DFT results

Mg3BeS2Se2 (R3m); PET-MAD-S 1.6 (machine-learned potential); elastic constant C44: 16.84 GPa; Poisson's ratio (Hill average): 0.350; longitudinal speed of sound in a polycrystal: 5.348 km/s; transverse speed of sound in a polycrystal: 2.568 km/s; elastic Debye temperature: 305.3 K